Calculated properties

gas-phase reaction BH2OH → BHOH + H / r²SCAN+rVV10//PBE0-D3(BJ) (remark: not checked against measurements) / reaction enthalpy at 298 K 413.3 kJ mol⁻¹
diamond cubic Si (Fd-3m), complex formed by Al at a substitutional site and Al at a substitutional site (Al_Si–Al_Si), charge-state-specific ground-state geometry / HSE06 hybrid DFT / (0/-1) charge transition level above the VBM 0.48 eV / dε(0/-1)/dP, referenced to the VBM -7 meV/GPa / shift per unit pressure of the (0/-1) trap depth measured from the conduction band edge, EC − ET -11 meV/GPa
amorphous In-Ga-Zn oxide (In:Ga:Zn = 2:1:3), Zn atom (bonded to 4 O; 4.00 Å from the defect) at interstitial H (charge -1; as H on metal; nearest metals In at 1.7 Å, Ga at 2.6 Å, Zn at 2.7 Å, Ga at 2.8 Å and Zn at 3.1 Å) / LAK on r²SCAN geometries (remark: such values missed their lab check; a learned potential made the glass; usually not the lowest form at this charge; includes a lasting rearrangement of the glass) / ⁶⁷Zn quadrupolar coupling constant C_Q 6.7 MHz
reaction HfCl3(O2CH)(g) → HfCl2(O2CH)(g) + Cl(g) / r²SCAN-D4//ωB97X-D3(BJ) (remark: not checked against measurements) / bond cleavage energy at 0 K 5.20 eV
amorphous In-Ga-Zn oxide (In:Ga:Zn = 2:2:1), O atom (of a hydroxyl; neighbours In at 2.16 Å (which has 5 O), In at 2.24 Å (6 O), In at 2.30 Å (6 O); H at 1.020 Å; 1.02 Å from the defect) at interstitial H (charge +1; as a hydroxyl; nearest metals In at 2.3 Å, In at 2.6 Å, In at 2.7 Å, In at 2.7 Å and Ga at 3.0 Å) / LAK ΔSCF on r²SCAN geometries (remark: a learned potential made the glass; includes a lasting rearrangement of the glass; without the cell's charged background, about 0.2 eV higher per unit of positive charge) / O 1s BE shift vs. mean O BE of the defect-free film 1.38 eV
theta-Al2O3, complex formed by a missing Al atom and a substitutional N impurity at the O site (V_Al–N_O), charge-state-specific ground-state geometry / HSE06 hybrid DFT (remark: the supercell may bias an open shell's anisotropy; not checked against measurements) / dE_f/dε for biaxial strain in the (001) plane, tension positive, q = 0 98 meV/% / ∂E_form/∂ε for [100] uniaxial loading with free lateral relaxation, tensile strain positive, charge 0 47 meV/%
elementary step HCHO* → HCO* + H* on β-Mo2N(001) (Mo/N termination) / rev-vdW-DF2 (remark: not checked against measurements) / ΔEr (each adsorbed species calculated separately) -0.09 eV
TiF4 adsorbed on the clean W(110) surface, associative (non-dissociative) adsorption at 0.88 nm⁻² / r²SCAN+rVV10 / Bader net charge on the adsorbed molecule or its fragments -0.91 e / adsorption-induced work function change 0.27 eV
initially clean Cu(100) after adsorption of 3.9 I atoms per nm², 1.01 nm^2 surface supercell / RPBE//r²SCAN+rVV10 (remark: r2SCAN+rVV10 missed its lab check on level shifts) / Φ 4.25 eV / ΔΦ relative to the unmodified surface -0.09 eV
two-atom system of uncharged Li and Pt in free space, lowest electronic state located, positive if the negative end points away from Pt / scalar-relativistic r²SCAN / electric dipole moment at an internuclear distance of 0.125 Å -0.47 D / electric dipole moment at an internuclear distance of 0.15 Å -0.48 D / electric dipole moment at an internuclear distance of 0.2 Å -0.57 D / electric dipole moment at an internuclear distance of 0.25 Å -0.70 D / electric dipole moment at an internuclear distance of 0.3 Å -0.85 D / electric dipole moment at an internuclear distance of 0.35 Å -0.93 D
cubic Y2O3 (Ia-3), H on O's site / r2SCAN meta-GGA (remark: this charge state isn't settled) / d_min(H–Y), q = +1 2.33 angstrom / hydrogen displacement from the lattice site in the +1 charge state 0.03 angstrom / d_min(H–Y), q = 0 2.28 angstrom / hydrogen displacement from the lattice site in the 0 charge state 0.17 angstrom / d_min(H–Y), q = -1 2.27 angstrom / hydrogen displacement from the lattice site in the -1 charge state 2.30 angstrom
two-atom system of uncharged Br and Cs in free space, vs. Ecm, classical scattering on the repulsive part of V(r), lowest state found / scalar-relativistic LDA (remark: not checked against measurements) / diffusion cross section at 100 eV 5.63 Å² / diffusion cross section at 300 eV 3.41 Å² / diffusion cross section at 1000 eV 1.83 Å² / diffusion cross section at 3000 eV 0.955 Å²
TS for the gas-phase reaction of HfI4 with Si(NH2)4 to give Hf(NH2)I3 and SiI(NH2)3, singlet path; second reactant: a molecular model of an amino group; surface modeled: silicon nitride / ωB97X-D3(BJ) (remark: another of the model's groups binds in the highest saddle, which may lie too low) / magnitude of ν_imag 42 cm-1 / d(Hf–N) of the additional bond between the reactants 2.29 angstrom / Mayer bond order of the extra hafnium–nitrogen bond connecting the two reactant fragments 0.56 / iodine–hydrogen interatomic distance (shorter additional reactant–reactant bond) 2.49 angstrom / Mayer bond order of the shorter additional I-H bond between the two reactants 0.17 / iodine–hydrogen interatomic distance (longer additional reactant–reactant bond) 2.51 angstrom
P impurity at the Σ9 (114)[1-10] symmetric tilt grain boundary in body-centered cubic Mo, lowest-energy interstitial site, one solute atom per 0.84 nm² / r2SCAN meta-GGA (remark: this method missed its lab check) / segregation energy ΔE_seg from a bulk Mo substitutional site (negative if bound) -1.89 eV
amorphous SiO2 on an amorphous InGaZnO4 substrate (structural model 2), O atom (bonded to 2 Ga at 1.82 to 1.90 Å and 1 Zn at 1.97 Å; 7.0 Å into the amorphous InGaZnO4 from the interface) in a stack / PBEsol ΔSCF on HSE06 geometries (remark: atoms' shifts narrowly missed their lab check; one small model of the interface) / EB − ⟨EB⟩ for O 1s (average taken inside the amorphous InGaZnO4) -0.26 eV / initial-state shift ΔEB of the O 1s level relative to its mean in the interior of the amorphous InGaZnO4 -0.48 eV / final-state screening component of the O 1s XPS shift from the mean line in the bulk-like region of the amorphous InGaZnO4 0.22 eV
two-atom system of uncharged Ge and W in free space, lowest potential curve found, separated-atom asymptote set to zero / scalar-relativistic MP2 (remark: not checked against measurements) / pair potential V(r) at r = 0.9 Å 282.9 eV